First-principles data

Calculations on Ti-site Hf in C14 TiMn2 (25% Hf) with GGA-PBEsol yield a density of states N(E) averaged over approximately E_F ± 0.4 eV of 1.298 states/eV per atom.

Calculations on Cd-site In in CdSnP2 (space group R3m, no. 160) (1 in 7) with PBE+D3(BJ) (remark: doubtful: the average over energy may be far from the value at the Fermi level itself, and can even change the other way) yield a density of states N(E) averaged over approximately E_F ± 0.4 eV of 0.155 states/eV per atom.

With DFT-LDA, we obtain for a neutral Hf-on-Zr antisite in HfZrN2 (space group P-6m2, no. 187) (36-atom cell) a density of states N(E) averaged over approximately E_F ± 0.4 eV of 0.246 states/eV per atom.

Calculations on a neutral O vacancy defect in CdFeO2 (space group R-3m, no. 166) (28-atom cell) with GGA-PBE yield a density of states N(E) averaged over approximately E_F ± 0.4 eV of 0.475 states/eV per atom, a spin polarization near the Fermi level of -91.11 %, a net spin magnetization integrated over the cell of 28 μB and a highest spin moment of any atom of 3.719 μB.

Calculations on a neutral C vacancy defect (site 2 of 4) in Al3V3C4O4 (space group Pm, no. 6) (28-atom cell) with r²SCAN (remark: doubtful: the average over energy may be far from the value at the Fermi level itself, and can even change the other way) yield a density of states N(E) averaged over approximately E_F ± 0.4 eV of 0.219 states/eV per atom.

Calculations on a substitutional Fe impurity in Rh (space group Fm-3m, no. 225) (12.5% Fe) with LAK yield a density of states N(E) averaged over approximately E_F ± 0.4 eV of 1.154 states/eV per atom, a spin polarization near the Fermi level of -0.84 %, a net spin magnetization integrated over the cell of 8.56 μB and a highest spin moment of any atom of 3.519 μB.

With GGA-PBE, we obtain for CuBiOTe (space group P4/nmm, no. 129) a density of states N(E) averaged over approximately E_F ± 0.4 eV of 0.121 states/eV per atom.

Calculations on a neutral Co vacancy defect in ZrCo2 (space group Fd-3m, no. 227) (24-atom cell) with DFT-LDA yield a density of states N(E) averaged over approximately E_F ± 0.4 eV of 1.268 states/eV per atom.

With GGA-PBEsol, we obtain for the neutral Ge self-interstitial in Ge7C (space group P-3m1, no. 164) (48-atom cell) a density of states N(E) averaged over approximately E_F ± 0.4 eV of 0.149 states/eV per atom.

Calculations on InGa2Bi3 (space group P3m1, no. 156) with GGA-PBEsol yield a density of states N(E) averaged over approximately E_F ± 0.4 eV of 0.156 states/eV per atom.

With GGA-PBEsol, we obtain for the (100) facet of white tin (Sn) (8.9 Å film) a density of states N(E) averaged over approximately E_F ± 0.4 eV of 0.598 states/eV per atom.

With r²SCAN+SOC, we obtain for C-site P (next to 2 Mo and 4 W) in WMoC (space group P21212, no. 18) (25% P) (remark: doubtful: the average over energy may be far from the value at the Fermi level itself, and can even change the other way) a density of states N(E) averaged over approximately E_F ± 0.4 eV of 0.536 states/eV per atom.

Calculations on Ti4Si3Ge (space group Fmmm) with r²SCAN+SOC yield a density of states N(E) averaged over approximately E_F ± 0.4 eV of 0.560 states/eV per atom.

With DFT-LDA, we obtain for a neutral Ag vacancy defect in AgAl (space group R-3m, no. 166) (32-atom cell) a density of states N(E) averaged over approximately E_F ± 0.4 eV of 0.349 states/eV per atom.

With DFT-LDA, we obtain for Se-site Te in TaSe2 (space group P63/mmc, no. 194) (1 in 16) (remark: doubtful) a density of states N(E) averaged over approximately E_F ± 0.4 eV of 0.660 states/eV per atom.

Calculations on HfOs (space group R-3m, no. 166) (under +2% of biaxial strain in the (111) plane) with AM05 yield a density of states N(E) averaged over approximately E_F ± 0.4 eV of 0.161 states/eV per atom.